## trigonal CaZn₂O₃ (P3m1, trigonal), external pressure of 3 GPa
rigid-ion Morse (force field) results
mean atomic volume: 13 A^3/atom

## rhombohedral Ta₂W₃ (R3̄m, rhombohedral), under uniaxial strain of -4.5% in the [0001] direction
DFT (PBEsol) results
electronic density of states near the Fermi level (within about 0.2 eV): 0.511 states/eV per atom
total energy per atom referenced to zero strain: 37.14 meV/atom
uniaxial normal stress (compression negative): -17.01 GPa

## monoclinic CrInTe₄ (P2/m, monoclinic), under uniaxial strain of -1.5% in the [010] direction
DFT (PBEsol) results
electronic density of states near the Fermi level (within about 0.4 eV): 0.507 states/eV per atom
largest local spin magnetic moment μ_spin: 2.570 μ_B
uniaxial normal stress (compression negative): -0.614 GPa

## orthorhombic Al₂STe₂ (Imm2, orthorhombic)
DFT (PBEsol) results
conduction-band effective mass: 0.38 m_0

## Au2GaSn2 (Cmc21)
HSEsol results
electronic density of states near the Fermi level (within about 0.2 eV): 0.216 states/eV per atom

## orthorhombic Ga₅Au₂SnSb (Imm2, orthorhombic)
DFT (PBEsol) results
mean atomic volume: 22 A^3/atom

## orthorhombic Li₂GeO₃ (Imm2, orthorhombic)
r2SCAN+D3(BJ)-ATM results
conduction-band effective mass: 0.48 m_0

## Li5Ir6Al (Immm)
N12 results
mean atomic volume: 12 A^3/atom

## tetragonal Sr₃Sc₂O₆ (I4/mmm, tetragonal)
hybrid DFT (HSE06) results
a-axis lattice constant: 4.061 Å
lattice parameter c: 20.12 Å
crystal density: 4.492 g/cc
avg. NN distance rNN: 2.138 Å

## Zr4AsSe5 (C2/m), -1.2% biaxial strain in the (001) plane
MACE-MPA-0 (machine-learned potential) results
mean atomic volume: 24 A^3/atom

## triclinic MgZnSe₂ (P1, triclinic)
DFT (r2SCAN) results
ΔE vs. Pmc21 order: 2.004 meV/atom

## orthorhombic Ba₄Ni (Fdd2, orthorhombic)
DFT (PBEsol) results
electronic density of states near the Fermi level (within about 0.2 eV): 0.867 states/eV per atom